Simulation summary

PET-MAD-S 1.6 (machine-learned potential) predicts that Ru3WTa4 (space group No. 123) has a bulk modulus of 200 GPa. PET-MAD-S 1.6 (machine-learned potential) gives PbCdAsP (space group No. 24) (superlattice, 1/1 stacking) a bulk modulus of 53 GPa. PBEsol gives W5Mo5Nb2 (space group No. 13) (superlattice, 2/2 stacking) a bulk modulus of 281 GPa. PET-OMat-S (machine-learned potential) gives ZnAu2Ni (space group No. 123) a bulk modulus of 141 GPa. PBEsol gives IrCoNb2Si2 (space group No. 115) (superlattice, 1/1 stacking) a bulk modulus of 213 GPa. SevenNet-0 (machine-learned potential) predicts that GaFeCr2 (space group No. 71) has a bulk modulus of 224 GPa. PBEsol gives AgPtRh (space group No. 10) (superlattice, 1/1 stacking) a bulk modulus of 217 GPa. HSE06 predicts that CaF2-type Al2Pt has a bulk modulus of 140 GPa.